At the DFT (PBEsol) level, a neutral Ta vacancy defect (site 1 of 3) in Ta5HfC5 (C2/m) (33-atom cell, from the pure elements) shows a formation energy of 4.0 eV.
According to DFT (PBEsol), ZnNiHfMg (F-43m) has a mean density of states in a window of roughly ±0.4 eV centred on E_F of 0.524 states/eV per atom.
According to DFT (PBEsol), the (101) surface of Ti2TaNi2Al5 (P4/mbm) (5.3 Å film) has a specific surface energy of 2.1 J/m2.
According to DFT (PBEsol), neutral H in an interstitial position in Zn2Cu3Ta (P4/mmm) (24-atom cell, from the pure elements) (remark: doubtful) has a formation energy of -0.2 eV.